According to BLYP, orthorhombic O1 Rb1 [Immm, No. 71] (lattice parameters set to CsO values) has a theoretical band gap of 1.46 eV.
At the LDA level, tetragonal Ge2 Mo2 Ta1 Ti1 [P4mm, No. 99] shows an energy of formation of -0.32 eV per atom.
According to HSE, triclinic Hf1 O6 Pb2 Zr1 [P1, No. 1] (pressure: 3 GPa) has a volume of 14.1 Å³ per atom.
According to HSE, triclinic Ag2 S1 Sc2 Se1 Te2 [P1, No. 1] (lattice parameters set to Ag2In2SeSTe2 values) has a theoretical smallest direct gap of 2.551 eV.